{"formula": "chlorinated monoclinic HfO2(-111), with 9.2 Cl per nm²", "case": "reaction Hf* + 4 Cl* + 2 C2H6(g) → Hf vacancy + HfCl2(C2H5)2(g) + 2 HCl(g) at a top Hf atom (originally bonded to 4 O and 3 Cl), 1.31 nm² cell", "xc": "r2SCAN+rVV10", "remark": "this method missed its lab check on which materials etch; includes the strain of a crowded layer; may include a rearrangement of the surface", "overall reaction energy per removed atom [eV]": 5.95}
{"formula": "aluminum nitride (AlN)", "case": "Au_Al defect, defect conc. 1E20/cm3, q = +1, 3 unpaired e⁻, directional avg., excl. free-carrier scattering", "xc": "HSE06 (partly with r2SCAN force constants) + T-matrix and Boltzmann transport", "remark": "the same calculation in r2SCAN missed its lab check on dopants that give free carriers; the defect's scattering is probably a little low; leaves out scattering by the defect's spin or reorientation; from a small supercell, whose images affect the defect strongly", "lattice thermal conductivity κ_L at 200 K [W m-1 K-1]": 138, "lattice thermal conductivity κ_L at 400 K [W m-1 K-1]": 95.4, "lattice thermal conductivity κ_L at 600 K [W m-1 K-1]": 71.5}
{"formula": "WSi2", "case": "(1 1 -1) surface, C11b structure, unreconstructed, vicinal to (110), third lowest-energy edge termination in PBEsol at midway chemical potentials, whose least coordinated atom is W with 5 neighbours, with 1 fewer Si atom per period than the crystal and its terraces would have", "xc": "LDA on rescaled PBEsol geometries", "remark": "not checked against measurements", "surface formation energy (chemical potentials midway between the pure elements' limits) [J/m^2]": 3.33}
{"formula": "bare tungsten(110)", "case": "(cyclopentadienyl)tris(dimethylamido)hafnium adsorbed on a full inhibitor layer of thiophene (bound by thiophene → C4H4S*; 2.7 per nm²), less one molecule per cell,, A = 1.48 nm², P = 10 Pa", "xc": "transition-state theory on r2SCAN+rVV10", "remark": "not checked against measurements; with estimated vibrations", "log10 of the equilibrium fractional coverage by the intact molecule at 250 °C, ignoring reactions": -5.6}